Computed values

compound  system  functional  remark  core-level C 1s binding-energy shift (relative to C bonded to H and 2 C in gaseous pyridine, a mean over 3 such atoms, after adding the adsorbate-free surface's work function) [eV]  initial-state part of the C 1s shift (relative to C bonded to H and 2 C in gaseous pyridine, a mean over 3 such atoms, after adding the adsorbate-free surface's work function) [eV]  final-state (screening) part of the C 1s shift (relative to C bonded to H and 2 C in gaseous pyridine, a mean over 3 such atoms, after adding the adsorbate-free surface's work function) [eV]
bare Pd(111)  C atom (bonded to H and 2 C, and to Pd of the surface; one of 3 alike) of intact adsorbed pyridine, coverage 0.95 per nm²  r2SCAN ΔSCF on r2SCAN+rVV10 geometries  not checked against measurements  -1.31  1.72  -3.03